DFT results

r2SCAN predicts that ruthenium vacancy in amorphous Ru80P20 (average over sites) (remark: not checked against measurements; a learned potential made the glass; sites were chosen for an easy hop of the host's atom) has a jump barrier of a neighbouring Ru atom into the vacant site of 0.98 eV.